C at the Σ5 (210)[001] symmetric tilt grain boundary in fcc Cu, 1.17 solute atoms per nm²
functional: GGA-PBEsol
remark: the same calculation in r2SCAN missed its lab check
strongest-binding-site segregation energy, relative to the most stable site in bulk Cu (negative if bound): -0.87 eV